Relaxed structures from a DFT study of interstitial O near the interface of amorphous HfO2 on amorphous In3GaZn2O8

They can include metastable forms and reference structures, such as a clean host or a free molecule. Learned potentials proposed many of the starting structures, and made any amorphous part.

A periodic cell (Ga10Hf40In30O161Zn20, charge +2), relaxed in r2SCAN:
261
Lattice="11 0 0 0 11 0 0 0 26.6804" pbc="T T T"
O 7.912 0.943 0.002
O 4.346 5.729 0.343
In 1.717 9.245 0.279
O 5.058 0.016 0.536
Ga 0.838 4.083 0.75
O 3.468 8.252 0.734
O 10.502 5.388 0.921
In 9.628 1.834 0.96
Zn 5.026 1.889 1.085
O 0.388 7.786 1.146
O 6.996 5.309 1.431
Zn 6.904 7.396 1.439
O 7.414 9.626 1.483
O 8.845 7.335 1.6
In 9.618 9.383 1.796
O 0.567 2.616 1.92
O 0.693 10.214 1.916
In 1.864 0.957 2.006
O 1.932 5.049 1.998
In 4.839 9.503 1.965
In 3.647 6.501 2.119
Zn 7.193 0.437 2.171
In 8.872 5.256 2.346
O 3.55 2.168 2.419
Zn 5.907 4.128 2.448
Ga 0.722 6.452 2.421
O 9.202 0.399 2.475
O 6.402 2.279 2.509
O 9.121 3.193 2.775
O 5.38 7.61 2.764
O 3.122 10.413 2.947
Zn 3.014 3.799 3.312
O 2.106 7.333 3.312
O 4.59 5.019 3.484
O 5.798 10.725 3.506
O 10.492 5.911 3.677
In 1.528 9.247 3.711
Zn 4.256 0.868 3.811
O 10.25 9.092 3.893
Zn 7.716 2.413 3.963
In 10.98 3.398 3.974
O 0.676 1.286 4.241
O 7.87 5.633 4.245
In 9.931 0.135 4.504
In 5.759 6.588 4.659
In 9.227 7.385 4.671
O 1.841 3.934 4.813
O 7.267 8.095 4.919
O 8 0.709 4.966
In 6.636 9.965 5.297
O 3.495 1.383 5.454
O 9.787 3.671 5.643
O 7.045 3.11 5.689
O 3.84 6.932 5.679
Ga 8.096 4.655 5.845
O 1.847 9.319 5.761
In 1.535 1.213 6.196
In 2.604 5.293 6.195
O 4.736 9.743 6.308
O 6.281 5.497 6.371
O 10.663 0.07 6.504
O 9.901 7.961 6.548
Ga 3.355 8.494 6.516
Zn 5.493 3.62 6.843
Ga 4.246 0.446 6.861
In 7.623 1.445 6.982
Zn 0.315 9.202 6.966
O 7.418 10.379 7.204
O 5.542 1.623 7.394
O 8.802 5.346 7.436
O 3.824 4.253 7.485
O 1.023 5.56 7.474
In 10.573 4.01 7.653
O 2.73 0.348 7.878
O 0.853 2.294 7.908
Ga 9.14 7.083 7.927
O 9.08 2.36 8.085
Zn 6.371 6.088 8.172
O 2.848 8.122 8.259
In 10.332 0.616 8.534
O 7.532 7.575 8.749
O 6.322 4.119 8.79
O 0.496 9.793 8.857
Zn 1.463 6.769 8.963
In 7.001 9.673 9.077
Zn 2.161 1.96 9.305
O 10.401 7.054 9.28
Zn 5.385 1.331 9.394
In 4.317 4.5 9.547
In 2.64 9.832 9.489
O 4.967 10.4 9.591
O 7.255 1.273 9.67
In 8.003 3.403 9.742
O 9.034 10.056 9.7
O 10.033 4.289 9.777
O 5.285 6.468 9.83
O 3.981 2.484 9.877
O 2.655 5.691 10.207
Ga 10.501 8.829 10.239
O 10.424 1.221 10.499
O 2.33 0.493 10.715
O 1.32 8.027 10.695
Ga 9.793 5.951 10.779
In 7.015 7.105 11.017
In 3.775 7.231 11.097
In 8.493 0.583 11.177
O 1.652 2.996 11.207
O 8.001 5.286 11.172
O 6.658 9.152 11.19
O 9.156 7.703 11.341
In 10.601 3.071 11.514
O 3.524 9.187 11.585
Ga 5.131 10.16 11.564
Zn 0.767 0.406 11.784
O 8.51 2.707 11.768
In 3.557 1.96 11.918
O 4.051 4.116 12.075
In 2.026 4.855 12.068
O 10.817 9.725 12.052
O 5.421 0.921 12.235
O 10.864 5.27 12.167
O 5.413 6.787 12.55
In 1.357 8.384 12.769
Zn 8.033 4.229 12.895
O 10.868 1.531 13.131
In 9.153 8.858 13.114
O 8.142 10.825 13.054
O 2.614 6.642 13.168
Ga 4.998 5.116 13.256
O 2.594 1.047 13.579
O 5.179 9.88 13.671
O 6.389 4.086 13.815
O 10.709 7.542 13.853
O 1.261 4.052 13.956
Zn 5.868 8.081 13.991
O 7.733 7.788 14.097
Hf 6.302 0.461 14.228
Zn 9.489 0.983 14.334
O 9.2 4.585 14.402
Hf 10.942 5.649 14.371
Zn 3.353 10.4 14.362
Hf 1.208 2.196 14.617
O 2.219 8.802 14.682
O 4.299 5.297 14.987
O 5.164 1.937 15.11
O 10.848 10.198 15.243
Hf 3.137 6.994 15.303
O 8.027 0.506 15.397
O 0.732 0.183 15.595
O 10.374 2.399 15.558
Zn 8.256 6.747 15.575
O 4.888 7.974 15.673
Hf 5.786 3.908 15.793
O 1.463 5.976 15.817
O 2.414 2.343 16.226
O 5.825 10.752 16.171
O 9.967 5.953 16.256
O 3.109 10.68 16.324
O 7.458 2.827 16.405
Hf 9.233 3.872 16.437
O 6.941 5.459 16.381
Hf 1.384 9.552 16.816
Hf 4.328 1.181 16.874
O 7.634 7.947 17.07
Hf 5.8 8.934 17.21
Hf 7.798 0.928 17.344
O 4.587 3.405 17.35
O 2.514 7.86 17.297
O 0.144 4.082 17.548
O 10.796 8.226 17.473
Hf 0.614 6.341 17.674
O 9.489 10.68 17.678
Hf 2.05 3.29 17.926
O 9.253 2.089 18.231
O 8.639 4.659 18.215
O 5.944 1.278 18.315
Hf 7.07 6.033 18.355
O 5.315 7.387 18.445
Hf 9.025 8.808 18.377
O 4.493 9.905 18.537
O 7.222 10.039 18.526
O 1.297 10.59 18.523
O 3.361 1.841 18.687
O 2.169 5.172 18.705
O 0.9 2.105 19.109
Hf 10.486 0.552 19.256
O 5.988 4.792 19.319
Hf 10.064 3.666 19.444
Hf 3.637 8.144 19.438
Hf 5.236 2.987 19.461
O 10.681 5.842 19.515
O 8.345 7.179 19.51
O 1.519 7.713 19.782
O 10.002 9.487 20.029
Hf 2.509 0.656 20.128
Hf 5.907 10.7 20.056
O 6.83 2.423 20.51
O 4.523 1.03 20.744
O 9.826 1.933 20.706
O 8.717 4.48 20.727
Hf 1.539 5.768 20.658
O 3.644 6.533 20.657
O 2.73 9.704 20.779
O 5.084 9.023 20.921
O 0.637 0.175 21.026
O 0.502 3.968 21.034
O 4.289 3.679 21.148
Hf 9.295 6.328 21.163
Hf 0.708 9.062 21.219
O 7.338 10.648 21.398
O 2.299 1.915 21.735
O 0.104 6.963 21.888
Hf 7.498 3.464 22.007
Hf 0.313 2.129 22.105
O 8.039 7.602 22.106
Hf 4.404 5.481 22.242
O 6.418 5.186 22.387
O 2.263 5.627 22.548
Hf 3.906 9.13 22.628
Hf 4.153 2.141 22.672
Hf 8.216 9.516 22.678
O 1.965 8.551 22.846
O 10.229 9.386 22.817
O 4.199 0.029 23.134
O 8.859 5.344 23.084
O 6.197 2.346 23.266
O 8.905 2.591 23.288
O 4.806 7.356 23.284
O 4.037 4.038 23.637
O 0.606 0.662 23.741
O 0.444 3.242 23.824
Hf 7.26 6.573 23.811
Hf 1.353 6.851 23.845
O 7.272 8.635 24.271
O 8.613 10.905 24.278
O 3.218 1.829 24.578
Hf 9.732 4.188 24.554
Hf 7.52 1.693 24.697
Hf 10.513 10.237 24.71
O 6.134 0.175 24.939
O 10.931 5.893 24.916
O 3.751 9.189 24.871
O 5.756 5.778 25.005
O 2.807 6.287 25.064
Hf 4.125 0.113 25.282
Hf 1.179 1.883 25.287
O 0.585 8.486 25.258
O 8.056 3.489 25.513
O 8.404 6.253 25.498
Hf 3.865 4.3 25.609
Hf 4.486 7.366 25.605
Hf 7.287 9.866 26.067
O 10.837 0.561 26.218
O 10.607 3.118 26.206
O 9.29 9.135 26.229
O 2.176 3.497 26.302
Zn 6.771 4.68 26.309
O 5.309 3.136 26.35
Hf 10.031 7.098 26.362
O 2.379 0.3 26.521
O 6.043 8.281 26.566

A periodic cell (Ga10Hf40In30O161Zn20, charge +2), relaxed in r2SCAN:
261
Lattice="11 0 0 0 11 0 0 0 26.6804" pbc="T T T"
O 7.907 0.967 0.008
O 4.347 5.752 0.342
In 1.711 9.26 0.269
O 5.063 0.025 0.534
Ga 0.835 4.097 0.742
O 3.461 8.27 0.737
O 10.499 5.404 0.923
In 9.632 1.844 0.96
Zn 5.04 1.898 1.077
O 0.381 7.805 1.149
O 7 5.322 1.436
Zn 6.907 7.411 1.437
O 7.41 9.64 1.49
O 8.844 7.35 1.623
In 9.623 9.391 1.8
O 0.574 2.627 1.919
O 0.694 10.228 1.916
In 1.873 0.965 1.99
O 1.934 5.066 1.983
In 4.841 9.513 1.965
In 3.649 6.518 2.119
Zn 7.194 0.445 2.185
O 3.56 2.171 2.415
Zn 5.912 4.13 2.438
In 8.876 5.257 2.351
Ga 0.721 6.463 2.416
O 9.202 0.404 2.476
O 6.402 2.281 2.525
O 9.124 3.192 2.779
O 5.382 7.62 2.766
O 3.125 10.424 2.949
Zn 3.016 3.812 3.278
O 2.105 7.343 3.313
O 4.596 5.026 3.474
O 5.8 10.727 3.518
O 10.5 5.913 3.676
In 1.532 9.257 3.708
Zn 4.26 0.879 3.812
O 10.259 9.093 3.905
Zn 7.721 2.416 3.978
In 10.99 3.391 3.976
O 0.676 1.276 4.25
O 7.883 5.618 4.258
In 9.929 0.134 4.504
In 5.771 6.58 4.653
In 9.233 7.377 4.67
O 1.856 3.932 4.786
O 7.277 8.091 4.907
O 8.001 0.701 4.977
In 6.647 9.957 5.306
O 3.494 1.349 5.471
O 9.797 3.661 5.644
O 7.059 3.091 5.714
O 3.848 6.916 5.679
O 1.854 9.323 5.768
Ga 8.105 4.641 5.861
In 1.54 1.138 6.198
In 2.628 5.26 6.183
O 4.753 9.716 6.321
O 6.298 5.492 6.365
O 10.657 0.028 6.507
Ga 3.361 8.477 6.513
O 9.902 7.896 6.568
Ga 4.258 0.418 6.87
Zn 5.504 3.594 6.858
In 7.636 1.421 7.004
Zn 0.301 9.159 6.952
O 7.457 10.346 7.218
O 5.556 1.583 7.405
O 1.023 5.523 7.434
O 3.832 4.227 7.492
O 8.803 5.276 7.486
In 10.603 3.964 7.65
O 2.755 0.295 7.909
O 0.867 2.235 7.898
Ga 9.169 7.009 7.961
O 9.115 2.332 8.092
Zn 6.346 6.075 8.159
O 2.856 8.094 8.259
In 10.347 0.58 8.541
O 6.322 4.101 8.793
O 7.557 7.525 8.778
O 0.475 9.744 8.85
Zn 1.471 6.721 8.913
In 7.053 9.617 9.092
Zn 2.159 1.913 9.316
O 10.442 6.995 9.307
Zn 5.412 1.264 9.408
In 2.627 9.786 9.505
O 7.284 1.28 9.638
In 4.319 4.434 9.562
O 5.064 10.318 9.646
In 8.032 3.419 9.718
O 10.094 4.246 9.803
O 5.269 6.445 9.799
O 9.037 10.015 9.777
O 3.998 2.401 9.868
O 2.64 5.656 10.175
Ga 10.515 8.776 10.252
O 10.443 1.155 10.516
O 2.299 0.424 10.738
O 1.375 8.047 10.682
Ga 9.832 5.862 10.83
In 6.985 7.013 11.003
In 3.743 7.209 11.047
O 1.677 2.952 11.096
O 8.013 5.241 11.146
In 8.485 0.64 11.179
O 6.768 9.078 11.299
O 9.224 7.601 11.356
In 10.643 2.989 11.54
O 3.584 9.153 11.624
Ga 5.204 10.107 11.614
O 8.525 2.724 11.748
Zn 0.741 0.322 11.835
In 3.555 1.912 11.916
O 4.082 4.085 11.989
In 2.05 4.797 12.031
O 10.768 9.63 12.126
O 5.447 0.896 12.232
O 10.876 5.127 12.272
O 5.352 6.743 12.504
In 1.378 8.364 12.741
Zn 8.017 4.215 12.903
In 8.806 8.908 12.897
O 8.11 10.874 13.044
O 10.833 1.498 13.162
Ga 4.968 5.074 13.231
O 2.567 6.602 13.162
O 2.636 0.937 13.549
O 5.255 9.873 13.697
O 1.536 3.769 13.825
O 6.339 4.006 13.764
O 10.861 7.197 13.938
O 7.582 7.605 13.926
Zn 5.746 7.99 13.994
Hf 6.325 0.512 14.252
O 9.004 4.825 14.424
Zn 3.41 10.309 14.358
Zn 9.718 0.554 14.453
Hf 0.055 5.024 14.519
O 10.028 8.065 14.603
Hf 1.25 1.921 14.7
O 2.134 8.79 14.655
O 4.334 5.337 14.975
O 5.12 1.947 15.106
Hf 3.046 6.966 15.324
O 8.095 0.505 15.387
O 10.634 3.141 15.408
Zn 8.42 6.753 15.429
O 0.39 0.103 15.467
O 4.787 8.005 15.662
Hf 5.777 3.917 15.764
O 1.529 5.722 15.881
O 5.855 10.8 16.18
O 2.429 2.353 16.274
O 10.027 5.897 16.317
O 3.068 10.72 16.273
O 7.414 2.784 16.367
O 7.059 5.383 16.378
Hf 9.081 3.965 16.552
Hf 1.309 9.738 16.692
Hf 4.303 1.209 16.886
O 7.624 7.943 16.972
O 2.382 7.83 17.191
Hf 5.786 8.95 17.174
Hf 7.776 0.922 17.322
O 4.632 3.419 17.339
O 10.767 8.3 17.396
O 0.114 4.124 17.706
Hf 0.636 6.418 17.668
O 9.451 10.7 17.685
Hf 2.004 3.348 17.938
O 9.281 2.14 18.121
O 5.936 1.288 18.333
O 8.585 4.688 18.333
Hf 7.03 6.074 18.329
Hf 9.007 8.809 18.337
O 5.285 7.415 18.404
O 4.469 9.929 18.5
O 7.193 10.016 18.499
O 1.284 10.657 18.477
O 3.361 1.91 18.702
O 2.189 5.214 18.741
O 0.908 2.118 19.138
Hf 10.486 0.569 19.229
O 5.941 4.856 19.318
Hf 3.622 8.186 19.439
Hf 5.231 3.029 19.451
Hf 10.055 3.692 19.479
O 10.676 5.923 19.529
O 8.299 7.212 19.487
O 1.517 7.751 19.758
O 10.008 9.482 19.991
Hf 5.885 10.717 20.028
Hf 2.493 0.7 20.112
O 6.836 2.487 20.494
O 4.516 1.051 20.742
O 9.806 1.941 20.677
Hf 1.525 5.804 20.657
O 3.635 6.592 20.677
O 8.75 4.52 20.807
O 2.712 9.739 20.764
O 5.058 9.041 20.896
O 0.618 0.195 21.01
O 0.501 3.991 21.037
O 4.289 3.704 21.154
Hf 9.28 6.387 21.151
Hf 0.694 9.089 21.206
O 7.319 10.674 21.369
O 2.287 1.931 21.74
O 0.093 7.004 21.898
Hf 7.473 3.503 22.01
Hf 0.298 2.143 22.091
O 8.011 7.648 22.098
Hf 4.394 5.505 22.241
O 6.409 5.227 22.39
O 2.253 5.653 22.55
Hf 3.893 9.149 22.618
Hf 4.145 2.159 22.665
Hf 8.195 9.559 22.67
O 1.955 8.579 22.841
O 10.207 9.425 22.803
O 4.2 0.043 23.131
O 8.855 5.418 23.126
O 6.188 2.368 23.268
O 8.897 2.625 23.277
O 4.802 7.388 23.289
O 4.028 4.059 23.638
O 0.594 0.682 23.733
O 0.439 3.257 23.814
Hf 7.251 6.615 23.814
Hf 1.341 6.878 23.842
O 7.262 8.678 24.272
O 8.604 10.942 24.276
Hf 9.733 4.207 24.537
O 3.211 1.842 24.571
Hf 7.513 1.725 24.698
Hf 10.5 10.259 24.703
O 6.129 0.206 24.942
O 10.922 5.915 24.923
O 3.733 9.21 24.873
O 5.746 5.801 25.002
O 2.799 6.313 25.066
Hf 4.122 0.13 25.276
Hf 1.176 1.903 25.276
O 0.572 8.509 25.252
O 8.058 3.521 25.508
O 8.371 6.313 25.533
Hf 3.867 4.323 25.609
Hf 4.477 7.389 25.603
Hf 7.278 9.893 26.07
O 10.838 0.579 26.213
O 10.606 3.136 26.203
O 9.282 9.162 26.234
O 2.176 3.514 26.295
Zn 6.78 4.721 26.303
O 5.312 3.16 26.355
Hf 10.02 7.117 26.363
O 2.379 0.318 26.522
O 6.037 8.304 26.571

A periodic cell (Ga10Hf40In30O161Zn20, charge +2), relaxed in r2SCAN:
261
Lattice="11 0 0 0 11 0 0 0 26.6804" pbc="T T T"
O 4.37 5.723 0.333
In 1.739 9.246 0.295
O 5.101 10.971 0.503
Ga 0.832 4.069 0.747
O 3.489 8.243 0.73
O 10.507 5.377 0.901
In 9.617 1.818 0.953
Zn 5.085 1.841 1.08
O 0.415 7.761 1.123
O 7.007 5.265 1.415
Zn 6.906 7.359 1.436
O 7.441 9.654 1.488
O 8.855 7.321 1.562
In 9.632 9.37 1.805
O 0.572 2.599 1.904
O 0.718 10.183 1.932
In 1.864 0.94 2.044
O 1.942 5.025 1.996
In 4.871 9.484 1.972
In 3.67 6.477 2.115
Zn 7.24 0.381 2.346
In 8.885 5.248 2.33
O 3.572 2.141 2.402
Ga 0.747 6.442 2.412
O 9.255 0.39 2.481
O 6.418 2.236 2.521
Zn 5.935 4.091 2.469
O 9.138 3.184 2.75
O 5.396 7.583 2.769
O 3.142 10.389 2.954
Zn 3.032 3.769 3.306
O 2.134 7.311 3.304
O 4.601 4.994 3.477
O 5.797 10.667 3.565
O 10.519 5.887 3.663
Zn 4.284 0.859 3.802
In 1.576 9.217 3.758
O 10.29 9.062 3.9
Zn 7.768 2.415 3.959
In 10.985 3.396 3.963
O 0.712 1.271 4.229
O 7.896 5.61 4.221
In 9.978 0.108 4.517
In 5.779 6.558 4.667
In 9.255 7.353 4.682
O 1.861 3.861 4.824
O 8.031 0.661 4.932
O 7.295 8.066 4.901
In 6.659 9.915 5.349
O 3.527 1.363 5.447
O 9.789 3.636 5.634
O 7.058 3.074 5.653
O 3.869 6.874 5.735
Ga 8.087 4.635 5.834
O 1.894 9.182 5.82
In 1.563 1.315 6.194
In 2.619 5.23 6.212
O 6.32 5.466 6.351
O 4.764 9.696 6.372
O 10.73 0.074 6.512
O 9.911 7.971 6.548
Ga 3.413 8.422 6.602
Zn 5.497 3.568 6.83
Ga 4.263 0.42 6.855
In 7.647 1.425 6.933
Zn 0.333 9.197 6.968
O 7.5 10.354 7.216
O 5.585 1.554 7.397
O 8.821 5.349 7.412
O 1.008 5.543 7.439
O 3.816 4.168 7.486
In 10.548 3.999 7.66
O 2.731 0.374 7.848
O 0.853 2.315 7.92
Ga 9.147 7.09 7.924
O 9.075 2.315 8.088
Zn 6.469 6.034 8.15
O 2.979 8.082 8.415
In 10.333 0.582 8.548
O 6.373 4.044 8.778
O 7.555 7.573 8.752
O 0.537 9.748 8.87
Zn 1.411 6.677 8.964
In 7.054 9.678 9.102
Zn 2.133 2.042 9.347
O 10.412 7.018 9.273
Zn 5.433 1.311 9.389
In 2.655 9.939 9.447
In 4.374 4.447 9.516
O 4.96 10.384 9.595
O 7.291 1.15 9.74
O 9.088 10.021 9.734
In 8.014 3.304 9.774
O 10.01 4.242 9.798
O 5.346 6.404 9.757
O 4.012 2.447 9.883
O 2.697 5.62 10.166
Ga 10.527 8.777 10.25
O 10.433 1.22 10.501
In 3.731 7.375 10.635
O 2.31 0.516 10.721
O 1.344 7.906 10.733
Ga 9.771 5.902 10.767
In 6.971 7.059 11.083
O 1.659 2.997 11.175
O 7.981 5.252 11.21
O 6.644 9.111 11.18
In 8.562 0.528 11.271
O 9.155 7.649 11.308
In 10.611 3.044 11.593
O 3.524 9.176 11.588
Ga 5.138 10.153 11.556
Zn 0.752 0.357 11.793
O 8.491 2.666 11.801
In 3.572 1.934 11.913
In 2.09 4.827 12.043
O 10.812 9.664 12.047
O 4.086 4.048 12.122
O 10.906 5.248 12.132
O 5.471 0.927 12.231
O 5.131 6.811 12.442
In 1.324 8.319 12.786
Zn 8.062 4.198 12.927
O 10.837 1.487 13.121
In 9.091 8.739 13.087
O 8.159 10.687 13.123
Ga 4.963 5.159 13.246
O 2.657 0.971 13.548
O 2.161 6.436 13.455
O 5.202 9.917 13.669
O 7.521 7.594 13.804
O 6.465 4.37 13.924
O 10.613 7.521 13.905
Zn 5.66 8.069 13.867
O 1.279 3.88 13.952
Hf 6.346 0.509 14.188
O 9.443 4.365 14.328
Hf 0.091 5.606 14.262
Zn 3.369 10.333 14.305
Zn 9.767 0.59 14.579
Hf 1.223 1.996 14.606
O 2.245 8.746 14.67
O 4.21 5.304 14.976
O 5.212 2.018 15.113
O 0.445 10.813 15.289
O 8.039 0.728 15.37
Hf 3.039 6.96 15.386
Zn 7.715 6.769 15.454
O 10.519 2.217 15.699
O 4.821 7.996 15.655
Hf 5.719 3.986 15.836
O 9.468 5.836 16.005
O 1.287 6.021 15.969
O 2.455 2.333 16.204
O 5.867 10.832 16.151
Hf 9.373 3.636 16.317
O 3.135 10.698 16.263
O 7.45 3.011 16.473
O 6.61 5.636 16.555
Hf 1.35 9.755 16.64
Hf 4.275 1.241 16.829
O 7.535 8.107 16.962
Hf 5.69 9.059 17.15
Hf 7.725 1 17.32
O 2.524 7.851 17.35
O 4.488 3.517 17.377
O 9.517 6.182 17.441
O 10.808 8.346 17.372
O 0.134 4.15 17.528
O 9.403 10.775 17.66
Hf 2.06 3.358 17.859
Hf 0.808 6.582 17.892
O 8.813 5.062 18.027
O 9.206 2.247 18.192
O 5.884 1.357 18.267
Hf 8.994 8.855 18.29
Hf 6.847 6.247 18.447
O 1.255 10.743 18.43
O 5.266 7.505 18.488
O 4.434 9.992 18.539
O 7.167 10.102 18.521
O 3.326 1.89 18.664
O 2.202 5.184 18.793
O 0.882 2.216 19.095
Hf 10.477 0.602 19.201
O 6.04 4.797 19.347
Hf 5.186 3.012 19.463
Hf 10.198 3.712 19.451
O 8.305 7.275 19.503
Hf 3.571 8.239 19.453
O 10.727 5.865 19.587
O 1.469 7.712 19.73
O 10.014 9.518 19.935
Hf 2.477 0.707 20.099
Hf 5.896 10.758 20.06
O 6.794 2.401 20.477
O 8.669 4.509 20.548
O 4.484 1.085 20.722
O 9.826 1.985 20.665
Hf 1.552 5.769 20.75
O 3.615 6.636 20.714
O 2.664 9.737 20.74
O 5.049 9.094 20.915
O 0.595 0.206 20.987
O 4.244 3.731 21.136
O 0.493 3.987 21.09
Hf 9.281 6.332 21.146
Hf 0.65 9.102 21.221
O 7.312 10.657 21.416
O 2.267 1.928 21.735
Hf 7.535 3.463 21.94
O 0.1 6.981 21.896
Hf 0.272 2.112 22.134
O 8.044 7.602 22.107
Hf 4.421 5.509 22.264
O 6.433 5.184 22.354
O 2.276 5.634 22.607
Hf 3.894 9.141 22.631
Hf 4.138 2.165 22.663
Hf 8.187 9.52 22.692
O 1.951 8.573 22.82
O 10.214 9.406 22.785
O 8.877 5.301 22.993
O 4.178 0.046 23.113
O 6.209 2.362 23.197
O 8.943 2.581 23.225
O 4.818 7.375 23.278
O 4.062 4.054 23.641
O 0.595 0.66 23.734
O 0.455 3.241 23.829
Hf 7.275 6.564 23.803
Hf 1.362 6.889 23.883
O 7.265 8.625 24.282
O 8.622 10.906 24.251
Hf 9.738 4.202 24.539
Hf 7.53 1.689 24.643
O 3.215 1.843 24.565
Hf 10.504 10.235 24.718
O 6.134 0.188 24.902
O 10.943 5.896 24.903
O 3.763 9.194 24.856
O 5.77 5.785 24.99
O 2.814 6.315 25.089
Hf 4.13 0.122 25.27
Hf 1.18 1.879 25.291
O 0.593 8.496 25.253
O 8.029 3.507 25.421
O 8.446 6.212 25.438
Hf 3.86 4.3 25.617
Hf 4.513 7.377 25.61
Hf 7.274 9.903 26.103
O 10.852 0.54 26.216
O 10.585 3.104 26.19
O 9.284 9.133 26.216
O 2.162 3.504 26.284
Zn 6.751 4.642 26.3
O 5.291 3.121 26.35
Hf 10.034 7.102 26.363
O 2.397 0.3 26.516
O 7.937 0.967 26.61
O 6.057 8.278 26.584
